Computed values

## CuSiO3 (#11)
PBEsol+DMFT at 600 K results
magnetic-ion PDOS normalized to the total DOS at the poorer DMFT gap edge (0 when the gap is absent or determined by a wide band): 42 %

## B2O3-II, O vacancy (V_O)
the study of a defect (r²SCAN, against HSE06's band edges) results
mid-gap defect formation energy in the most favourable chemical-potential limit: 2.13 eV